First-principles data

r²SCAN+rVV10 predicts that a dilute V solute in In8SbAs7 (space group F-43m) (remark: it replaces In) has a heat of solution ΔH_sol at the solubility limit of 1.25 eV, a change in volume on solute incorporation of -11.8 Å³ per solute atom and an impurity moment μ_imp of 1.8 μB. DFT-r2SCAN gives the (001) face of BaMg2OsH8 (space group P42/mmc, #131) (outermost layer a half-occupied layer of BaH2, subsurface H, from the bulk band edges) an electron affinity of 1.66 eV.